{"formula": "Ni3Si", "sg": "Pm-3m", "case": "dissolved Zn, rich limits set by the pure elements or spontaneous vacancies, ignoring other compounds", "xc": "optB86b-vdW on r2SCAN geometries", "remark": "the same calculation in r2SCAN missed its lab check; this route is in doubt", "Q (V_Ni mechanism, equilibrium, Ni-rich, from the most stable site) [eV]": 3.27, "activation energy for Ni-vacancy-mediated diffusion at equilibrium under Si-rich conditions, referenced to the most stable site [eV]": 1.79}
{"formula": "Ni2Al3", "sg": "P-3m1", "case": "dissolved Ir, rich limits set by the pure elements or spontaneous vacancies, ignoring other compounds", "xc": "optB86b-vdW on r2SCAN geometries", "remark": "the same calculation in r2SCAN missed its lab check", "Q (V_Ni mechanism, equilibrium, Ni-rich, from the most stable site) [eV]": 4.88, "activation energy for Ni-vacancy-mediated diffusion at equilibrium under Al-rich conditions, referenced to the most stable site [eV]": 3.34}